When CaGeSi [P2/m] is calculated with DFT-r2SCAN, the spectral width of the hyperbolic regime is 0.10 eV and the average imaginary part of the interband relative permittivity (800–2500 nm) is 1.8.

We ran r2SCAN+rVV10 on C12H38CuO14S8 [P-1] and found that its O 2p orbital occupancy per atom is 4.9, its band center ε_2p − E_VBM of occupied O states is -4.09 eV, its S 3p orbital occupancy per atom is 2.3 and its band center ε_3p − E_VBM of occupied S states is -5.52 eV.

When Bi7Ru3O18 [Cm] is calculated with DFT-r2SCAN, the calculated density is 8.76 g/cm3.

When Ta2MoRh [P4/mmm] is calculated with DFT-r2SCAN, the optical absorption per unit volume of a small spherical particle in water between 400 and 700 nm is 9.9 μm²/μm³ and the optical absorption per unit volume of a small spherical particle in water between 700 and 1350 nm is 3.7 μm²/μm³.

When TlLuGeSe3 [P2_1/m] is calculated with r2SCAN+rVV10, the Ge 4s orbital occupancy per atom is 1.6, the band center ε_4s − E_VBM of occupied Ge states is -7.51 eV, the Ge 4p orbital occupancy per atom is 2.2, the Se 4p orbital occupancy per atom is 4.5 and the band center ε_4p − E_VBM of occupied Se states is -2.68 eV.

When Rh3Cu [C2/m] is calculated with DFT-r2SCAN, the Rh–Cu nearest-neighbor distance is 2.64 angstrom and the shortest Rh–Rh bond length is 2.64 angstrom.

When rock-salt strontium oxide is calculated with GW (G₀W₀@r2SCAN), the calculated VBM–CBM gap is 5.61 eV. As measured, SrO (Fm-3m) has a band gap of 5.8 eV.

We ran DFT-r2SCAN on EuAu2Ge2 [I4/mmm] and found that its Ge 4s orbital occupancy per atom is 1.4, its DOS-weighted average of E − EF over occupied Ge 4s states is -9.00 eV, its Ge 4p orbital occupancy per atom is 3.0 and its DOS-weighted average of E − EF over occupied Ge 4p states is -3.62 eV.

When WCrPt6 [P4/mmm] is calculated with DFT-r2SCAN, the local magnetic moment on W is 0.40 μ_B and the local magnetic moment on Cr is 3.49 μ_B.

When Y2NiP [Amm2] is calculated with DFT-r2SCAN, the imaginary part of the dielectric constant due to interband transitions at 3 eV is 8.5 and the imaginary part of the dielectric constant due to interband transitions at 5 eV is 8.4.

We ran r2SCAN+U on CoTiWO6 [P-31c] and found that its conduction-band effective mass is 3.70 m₀.

When KBaFeO3 [Cmce] is calculated with DFT-r2SCAN, the site-averaged Fe spin moment (incl. induced contributions) is 4.75 μ_B.